First-principles data

r2SCAN predicts that NbTi2Sb (space group Ama2) has a maximum on-site magnetic moment of 0.70 μB, a magnetization of 0.27 T, an unsigned degree of spin polarisation at EF of 19 % and a FM stabilisation energy against the most favourable competing order of 10 meV per magnetic atom.

r²SCAN+U+rVV10 gives CrMnCsBr6 (space group R3) a maximum on-site magnetic moment of 4.50 μB, a magnetization of 0.34 T and a FM stabilisation energy against the most favourable competing order of 28 meV per magnetic atom.

r2SCAN gives SnMnLi2 (space group Fm-3m) a maximum on-site magnetic moment of 4.39 μB, a magnetization of 0.00 T, an unsigned degree of spin polarisation at EF of 0.0 % and a FM stabilisation energy against the most favourable competing order of -15 meV per magnetic atom.

r2SCAN predicts that Ti2PtH2 (space group I4/mmm) (remark: the magnetic order is undecided) has a maximum on-site magnetic moment of 0.15 μB, a magnetization of 0.13 T, an unsigned degree of spin polarisation at EF of 31 % and a FM stabilisation energy against the most favourable competing order of 3.3 meV per magnetic atom.

r2SCAN predicts that ordered K0.5Na0.5CuF3 (space group P2/m) has a maximum on-site magnetic moment of 0.74 μB, a magnetization of 0.00 T and a FM stabilisation energy against the most favourable competing order of -49 meV per magnetic atom.

r2SCAN gives NiSc2CaC4 (space group Immm) a maximum on-site magnetic moment of 0.56 μB, a magnetization of 0.11 T, an unsigned degree of spin polarisation at EF of 13 % and a FM stabilisation energy against the most favourable competing order of 10 meV per magnetic atom.

r²SCAN+rVV10 gives Ra2H (space group P3m1) a maximum on-site magnetic moment of 0.04 μB, a magnetization of 0.06 T, an unsigned degree of spin polarisation at EF of 36 % and a FM stabilisation energy against the most favourable competing order of 71 meV per magnetic atom.

PBE predicts that MnLiB4 (space group P6/mmm) has a maximum on-site magnetic moment of 1.91 μB, a magnetization of 0.00 T, an unsigned degree of spin polarisation at EF of 0.0 % and a FM stabilisation energy against the most favourable competing order of -3 meV per magnetic atom.

r²SCAN+U gives CoMnO3 (space group R-3) a maximum on-site magnetic moment of 2.58 μB, a magnetization of 0.00 T and a FM stabilisation energy against the most favourable competing order of -52 meV per magnetic atom. Experiment gives it a saturation magnetisation of 0.161 T (ilmenite, 298 K).

r²SCAN+rVV10 gives Be4Ru4LaCa (space group P4/mmm) a maximum on-site magnetic moment of 0.36 μB, a magnetization of 0.00 T, an unsigned degree of spin polarisation at EF of 0.0 % and a FM stabilisation energy against the most favourable competing order of 0.0 meV per magnetic atom.

r2SCAN predicts that TlFeO2 (space group I-42d) has a maximum on-site magnetic moment of 3.49 μB, a magnetization of 0.00 T and a FM stabilisation energy against the most favourable competing order of -464 meV per magnetic atom.

r2SCAN gives LiReO3 (space group R3c) a maximum on-site magnetic moment of 0.65 μB, a magnetization of 0.00 T, an unsigned degree of spin polarisation at EF of 0.0 % and a FM stabilisation energy against the most favourable competing order of -38 meV per magnetic atom.

r2SCAN gives Ruddlesden-Popper CoSr2O4 (remark: the magnetic order is undecided) a maximum on-site magnetic moment of 1.69 μB, a magnetization of 0.26 T, an unsigned degree of spin polarisation at EF of 66 % and a FM stabilisation energy against the most favourable competing order of 0.0 meV per magnetic atom.

r2SCAN predicts that InAgBa6N2 (space group Cm) has a maximum on-site magnetic moment of 0.24 μB, a magnetization of 0.02 T, an unsigned degree of spin polarisation at EF of 15 % and a FM stabilisation energy against the most favourable competing order of 24.8 meV per magnetic atom.

r2SCAN predicts that Ti3ZnAl (space group I4mm) (remark: the magnetic order is undecided) has a maximum on-site magnetic moment of 0.76 μB, a magnetization of 0.13 T and an unsigned degree of spin polarisation at EF of 30 %.

r2SCAN gives Ga2CoLi (space group Fm-3m) (remark: the magnetic order is undecided) a maximum on-site magnetic moment of 0.50 μB, a magnetization of 0.00 T, an unsigned degree of spin polarisation at EF of 0.0 % and a FM stabilisation energy against the most favourable competing order of -3 meV per magnetic atom.

r2SCAN gives Heusler MnCo2Si (space group Fm-3m) a maximum on-site magnetic moment of 3.08 μB, a magnetization of 1.34 T, an unsigned degree of spin polarisation at EF of 100 % and a FM stabilisation energy against the most favourable competing order of 182 meV per magnetic atom. In the lab, it shows an ordered moment of 3.6 μB (L21, for Mn) and a saturation magnetisation of 1.282 T (bulk).

r2SCAN gives cubic Laves phase Co2Ti a maximum on-site magnetic moment of 1.54 μB, a magnetization of 0.64 T and an unsigned degree of spin polarisation at EF of 18 %.

r²SCAN+rVV10 predicts that ZrSb (space group Cmcm) (remark: the magnetic order is undecided) has a maximum on-site magnetic moment of 0.06 μB, a magnetization of 0.02 T, an unsigned degree of spin polarisation at EF of 23 % and a FM stabilisation energy against the most favourable competing order of 0.0 meV per magnetic atom.

r2SCAN predicts that RhVGe (space group Pnma) has a maximum on-site magnetic moment of 1.93 μB, a magnetization of 0.00 T, an unsigned degree of spin polarisation at EF of 0.0 % and a FM stabilisation energy against the most favourable competing order of -103 meV per magnetic atom.

r2SCAN predicts that perovskite-type YRh3B (space group Pm-3m) (remark: the magnetic order is undecided) has a maximum on-site magnetic moment of 0.21 μB, a magnetization of 0.09 T, an unsigned degree of spin polarisation at EF of 3 % and a FM stabilisation energy against the most favourable competing order of 2 meV per magnetic atom.

r2SCAN predicts that α-manganese monosulfide has a maximum on-site magnetic moment of 4.30 μB, a magnetization of 0.00 T and a FM stabilisation energy against the most favourable competing order of -116 meV per magnetic atom. Experiment gives it an ordered moment of 5 μB (α, for Mn, low temperature, neutron diffraction).

r²SCAN+D4 gives vanadyl hydroxide (VO(OH)2) (space group C2/c) a maximum on-site magnetic moment of 0.71 μB, a magnetization of 0.00 T and a FM stabilisation energy against the most favourable competing order of -2.1 meV per magnetic atom.

r2SCAN predicts that cubic WSrO3 has a maximum on-site magnetic moment of 0.55 μB, a magnetization of 0.00 T, an unsigned degree of spin polarisation at EF of 0.0 % and a FM stabilisation energy against the most favourable competing order of -11 meV per magnetic atom.